Calculated properties

Zn0.1875Mg0.8125Te/Hg0.375Mg0.625S0.125Te0.875 on Zn0.1875Mg0.8125Te(001); HSE06 with spin–orbit coupling; conduction band step from Zn₀.₁₈₇₅Mg₀.₈₁₂₅Te to Hg₀.₃₇₅Mg₀.₆₂₅S₀.₁₂₅Te₀.₈₇₅ -1.023 eV; valence band step from Hg₀.₃₇₅Mg₀.₆₂₅S₀.₁₂₅Te₀.₈₇₅ to Zn₀.₁₈₇₅Mg₀.₈₁₂₅Te -0.321 eV; calculated band gap of Zn₀.₁₈₇₅Mg₀.₈₁₂₅Te 2.744 eV; calculated band gap of Hg₀.₃₇₅Mg₀.₆₂₅S₀.₁₂₅Te₀.₈₇₅ 1.399 eV
Rh2Si on AlGaN2(10-10); r2SCAN with HSE06 band edges (remark: this method failed its lab check); barrier height ΦBn 2.04 eV; barrier height ΦBp 2.15 eV